Simulation summary

Ag3AsSe4 in Pmn21 by PET-MAD-S 1.6 (machine-learned potential) → heat of formation -0.12 eV atom⁻¹
BMg2 in P-3m1, point defect C_{B}, 1 in every 18 substituted by rev-vdW-DF2 → DOS near EF (about ±0.4 eV) 0.272 states/eV per atom